compound & space group & case & theory & E_ads(C) from an ML potential on its own relaxed geometry without DFT relaxation [eV] & E_ads(O) from an ML potential on its own relaxed geometry without DFT relaxation [eV] & carbon adsorption energy minus oxygen adsorption energy from a machine-learning force field (MLFF), on an MLFF-optimised structure not optimised by DFT [eV] \\
\hline
Fe17Y2C2(010) surface & C2/m & slab: large & learned potential, on a structure that it relaxed and DFT didn't & 0.78 & -2.63 & 3.41 \\